Computed values

Within r²SCAN, a neutral Y self-interstitial in YB6 (Pm-3m, cubic) (simulation box of 28 atoms) is found to have a near-Fermi-level density of states (DOS, window half-width ≈ 0.4 eV) of 0.160 states/eV per atom.